At the r2SCAN level, Nb2FeIn in P4/mmm shows a reflectance (450 nm) of 54 %, a reflectance (550 nm) of 55 %, a reflectance (633 nm) of 57 % and a reflectance (650 nm) of 58 %.
At the r2SCAN level, orthorhombic BaPt₂In₅ intermetallic in Immm shows a reflectance (450 nm) of 57 %, a reflectance (550 nm) of 63 %, a reflectance (633 nm) of 66 % and a reflectance (650 nm) of 67 %.